DFT results

Crystal; System; Functional; Remark; Result
dissociative attachment of an electron to an isolated BH3(thf) molecule to give BH2(thf) and an atomic hydrogen anion; thf: tetrahydrofuran; r²SCAN-D4//ωB97X-D3(BJ); not checked against measurements; Eth (thermochemical, 0 K) 3.42 eV
a-InGaZnO4 (low density, 4.75 g/cc); "In atom (bonded to 5 O; to 6 O without the defect; 2.52 Å from the defect) at an O vacancy (charge +2; the missing O was bonded to 2 In and 1 Zn; nearest metals In at 2.5 Å, Zn at 2.6 Å, In at 2.7 Å, Ga at 3.3 Å and Ga at 3.6 Å)"; LAK on r²SCAN geometries; "such values missed their lab check, which had only other elements; a learned potential made the glass; the structure isn't a minimum in HSE06; includes a lasting rearrangement of the glass"; QCC C_Q for In-115 -124 MHz
3C-SiC; Al_C, charge +3, 2 unpaired electrons, Al relaxed off the site, like an interstitial beside a vacancy, no free-carrier scattering, 1e20 defects/cm³; r²SCAN + T-matrix and Boltzmann transport; "this method missed its lab check on dopants that give free carriers; leaves out scattering by the defect's spin or reorientation"; "avg. phonon-defect scattering rate (ΔM only, f = 2 THz) 0.019 ns⁻¹; avg. phonon-defect scattering rate (ΔM only, f = 3 THz) 0.10 ns⁻¹; avg. phonon-defect scattering rate (ΔM only, f = 4 THz) 0.38 ns⁻¹; avg. phonon-defect scattering rate (ΔM only, f = 6 THz) 2.7 ns⁻¹; avg. phonon-defect scattering rate (ΔM only, f = 8 THz) 15 ns⁻¹; avg. phonon-defect scattering rate (ΔM only, f = 12 THz) 11 ns⁻¹"
indium zinc oxide (amorphous, 1 In per 3 Zn); "Zn atom (with a share of the trapped electrons; neighbours O at 1.98, 2.01 and 2.01 Å; nearest metal Zn at 2.45 Å; 2.57 Å from the defect) at interstitial H (charge -1; as a hydroxyl; nearest metals Zn at 2.3 Å, Zn at 2.5 Å, Zn at 2.6 Å, In at 2.7 Å and Zn at 3.0 Å)"; LAK ΔSCF on r²SCAN geometries; "not checked against measurements; a learned potential made the glass; it may ionize in a larger cell; metals trap two of the electrons, and in HSE06 such forms are almost never as stable as charge +1; without the cell's charged background, about 0.2 eV higher per unit of positive charge"; Zn 2p core-level shift (CLS) from the mean Zn binding energy in the pristine film -0.75 eV
HfO2(-111) (monoclinic, clean surface); "O atom (bonded to C, and to Hf of the surface; one of 2 alike) of intact adsorbed CO2, coverage 0.76 per nm²"; r²SCAN ΔSCF on r²SCAN+rVV10 geometries; its lab check passed, but had no case like this; "O 1s core-level binding energy (CLBE, from the surface's pre-adsorption vacuum level, aligned to one measured peak) 536.73 eV; oxygen 1s core-electron binding energy shift (ΔCEBE) from the same level in the substrate 1.24 eV; ΔBE_initial(O 1s) vs. substrate peak 0.17 eV; relaxation contribution to the O 1s chemical shift with respect to the substrate peak 1.07 eV"
Ru(0001) with one top-layer Ru atom replaced by Mg; -; BEEF-vdW on rescaled rev-vdW-DF2 geometries; the same calculation in rev-vdW-DF2 missed its lab check on pure metals; "substitution energy of Mg for Ru relative to bulk Mg and bulk Ru -0.96 eV; ΔE_seg (this site minus the equivalent site at 4.2 Å depth) -1.54 eV"
monoclinic HfO2, space group P21/c, doped with beryllium (3.12% of cation sites) and containing 1.56% compensating oxygen vacancies; stress-free, one quasi-random Hf31BeO63 cell; GGA-PBEsol; not checked against measurements; energy above the polar orthorhombic phase (Pca2_1) -65.3 meV per formula unit
MoO2Br2 adsorbed on Zn-precovered Mo(110) with 14.3 Zn atoms per nm²; 1.12 nm² cell; optB88-vdW//rev-vdW-DF2; "the same calculation in rev-vdW-DF2 missed its lab check on clean surfaces; it may split as it lands"; change in adsorption energy relative to the clean surface (positive = weaker binding) 3.92 eV